Compound; Space group; Method; Energy of formation [eV per atom]
SnGeTeSe; P6₃mc, No. 186; r²SCAN; -0.25
Mg₂Li₅N₃; R3m, No. 160; r²SCAN; -0.54